DFT results

Crystal; Symmetry; System; Method; Remark; Formation energy [eV/atom]
ScBi2SbTe6; Pm; -; r2SCAN+rVV10; doubtful: it includes the strain energy of another functional's geometry; -0.5
MgCd2Zn2Se5; R3m; -; GGA-PBEsol; -; -0.7
Mg4Zn4SeTe7; Pmm2; -; DFT-LDA; -; -0.6
AuAsTe; C2/m; -; r2SCAN+D3(BJ); doubtful: it includes the strain energy of another functional's geometry; 0.0
MoCuRu3Ni3; Pmm2; -; GGA-PBEsol; -; 0.1
Ti6TaMoCu4; I4/mmm; -; vdW-DF3-opt2; -; -0.1
Rh6NiAl5; Cmmm; -; GGA-PBEsol; -; -0.9
RhGe4; P3_121; -; optPBE-vdW; doubtful: it includes the strain energy of another functional's geometry; -0.1
CoB; Pnma; -; r2SCAN+rVV10; -; -0.3
Mo5Se8Te2; Cm; nanosheet, 1-layer; PET-MAD-S 1.6+D3(BJ) (machine-learned potential); -; -0.6
Ni2PTe2; P6_3/mmc; -; MACE-MPA-0 (machine-learned potential); doubtful: it includes the strain energy of another functional's geometry; -0.3
BC2V6; R-3; -; HSE06 hybrid DFT; doubtful: it includes the strain energy of another functional's geometry; -0.5